DFT results

compound	case	functional	remark	result
free-standing (001) slab of polar orthorhombic (Pca21) HfO₂ with 6 cation layers	polar axis c, with 2 HF taken up on each face per 26 Å² cell, faces named by its polarization as cut	r²SCAN on r²SCAN+rVV10 geometries	not checked against measurements; the film left that phase as it relaxed, and what it became depends on the search; rough, as the bare film leaves this phase	[E(slab + n HF) − E(bare slab) − n E(HF)]/n -2.205 eV
a free-standing (001) film of 6 cation layers cut from polar orthorhombic (Pca21) Hf0.5Zr0.5O2	polar axis c, Hf and Zr in alternate planes, with 1 × (OH⁻ added on the positive face and H⁺ added on the negative face) per 26 Å² cell	LDA on r²SCAN+rVV10 geometries	not checked against measurements; rough, as the bare film leaves this phase	E_ads per charge pair put on the faces of the bare film by taking up H₂O (negative if favourable) -1.998 eV
free-standing (011) slab of polar orthorhombic (Pca21) ZrO₂ with 8 cation layers	polar axis c, with 1 × (F⁻ added on the positive face and H⁺ added on the negative face) per 38 Å² cell	PBEsol on r²SCAN+rVV10 geometries	not checked against measurements; rough, as the bare film leaves this phase	E_ads per charge pair put on the faces of the bare film by taking up HF (negative if favourable) -1.225 eV